Simulation summary

With r²SCAN+rVV10, we obtain for FeC₆Ge₂N₆ (P-3) (at a pressure of 1 GPa) (remark: doubtful: the cells may differ in a second way, such as a distortion that only some of them made, so their differences needn't come from the stated change) a cell volume per atom of 14.3 Å3/atom.
Calculations on ordered In₀.₇₅Ga₀.₂₅As₀.₂₅Sb₀.₇₅ (Pm) with HSE06 (remark: doubtful: it includes the strain energy of another functional's geometry) yield a formation energy of -0.25 eV/atom.